First-principles data

We ran r2SCAN meta-GGA on LiGe in I4_1/amd, no. 141 and found that its volumetric mass density is 4.21 g/cm^3, its energy above the convex hull of competing phases is 34 meV per atom, its energy of cohesion is 3.00 eV atom⁻¹ and its DOS at the Fermi level is 0.20 per eV per atom. As measured, LiGe (I41/a) has a density of 3.75 g/cm³.
We ran r2SCAN meta-GGA on Ta2O5 in P-1, no. 2 and found that its volumetric mass density is 7.59 g/cm^3 and its energy of cohesion is 7.30 eV atom⁻¹. Experimentally, Ta2O5 (phase not stated) has a density of 8.2 g/cm³ (given as specific gravity) and a cohesive energy of 7.16 eV per atom (atomization enthalpy at 298 K, from measured heats, thermochemical cycle).
We ran r²SCAN+rVV10 on CsMg2InF6 in Fm-3m, no. 225 and found that its volumetric mass density is 4.89 g/cm^3, its energy above the convex hull of competing phases is 90 meV per atom and its energy of cohesion is 4.49 eV atom⁻¹.
We ran r2SCAN meta-GGA on AlB4O6N in P6_3mc, no. 186 and found that its volumetric mass density is 3.31 g/cm^3 and its energy of cohesion is 6.72 eV atom⁻¹.
When Ti2SiAs3 in P-4m2, no. 115 is calculated with r2SCAN meta-GGA, the volumetric mass density is 5.98 g/cm^3, the energy above the convex hull of competing phases is 77 meV per atom, the energy of cohesion is 4.45 eV atom⁻¹ and the DOS at the Fermi level is 0.29 per eV per atom.
We ran r²SCAN+rVV10 on Ba2TcO4(CN) in Cm, no. 8 and found that its volumetric mass density is 5.37 g/cm^3, its energy above the convex hull of competing phases is 225 meV per atom and its energy of cohesion is 5.79 eV atom⁻¹.
When Li3CoNi3Al7 in R3m, no. 160 is calculated with r2SCAN meta-GGA, the volumetric mass density is 4.31 g/cm^3, the energy above the convex hull of competing phases is 16 meV per atom, the energy of cohesion is 3.94 eV atom⁻¹ and the DOS at the Fermi level is 0.32 per eV per atom.
When LiLaSbAs in P4/nmm, no. 129 is calculated with r²SCAN+rVV10, the volumetric mass density is 5.98 g/cm^3, the energy above the convex hull of competing phases is -3 meV per atom, the energy of cohesion is 4.10 eV atom⁻¹ and the DOS at the Fermi level is 0.06 per eV per atom.
We ran r²SCAN+D4 on ordered ZrTe2.5S0.5 in Pm, no. 6 and found that its volumetric mass density is 6.09 g/cm^3, its energy above the convex hull of competing phases is 63 meV per atom and its DOS at the Fermi level is 0.15 per eV per atom.
When HBO2 in Cmc21 is calculated with r²SCAN+D4, the volumetric mass density is 2.90 g/cm^3 and the energy above the convex hull of competing phases is 93 meV per atom. As measured, HBO2 (cubic, P-43n) has a density of 2.486 g/cm³ (298 K).
We ran r2SCAN meta-GGA on ordered Cs0.5Na0.5IO3 in R3, no. 146 and found that its volumetric mass density is 4.46 g/cm^3, its energy above the convex hull of competing phases is 32 meV per atom and its energy of cohesion is 3.09 eV atom⁻¹.
When Zn5Al in Cmmm, no. 65 is calculated with r2SCAN meta-GGA, the volumetric mass density is 6.64 g/cm^3, the energy above the convex hull of competing phases is 37 meV per atom, the energy of cohesion is 1.78 eV atom⁻¹ and the DOS at the Fermi level is 0.30 per eV per atom.